Calculated properties

According to r²SCAN, LaCo₅P₃ (space group Cmcm) has a net magnetic moment μ of 0.4 μ_B/atom.
According to r²SCAN, Zr₂Sb (space group I4/mmm) has an elongation of the crystal's equilibrium form of 1, an equilibrium morphology flatness of 1, a dominant facet family's share of the equilibrium crystal shape (ECS) area of 60.2 %, an area-averaged γ of the equilibrium crystal shape (ECS) of 1.33 J m-2, a nanoparticle formation energy (size 5 nm) of -0.498 eV per atom and a sphericity of the equilibrium crystal shape of 0.92.
At the r²SCAN level, the (1 1 0) MnPd₃Ge₂ surface (space group Pnma) shows a specific surface energy of 1.2 J m-2.
According to r²SCAN, the point defect Fᵢ in Pt₂Te (space group P6₃/mmc) (remark: sensitive to the k-mesh, with the framework broken) has an interstitial fluorine binding energy of 0.90 eV.